{"compound": "Hf₂LiN₄Y", "space_group": "Cmcm, orthorhombic", "method": "r2SCAN + SOC", "valence-band spin splitting [meV]": 0.00, "linear spin-splitting coefficient for holes [eV Å]": 0.00, "conduction-band spin splitting [meV]": 0.00, "conduction-band spin-splitting constant α [eV Å]": 0.00}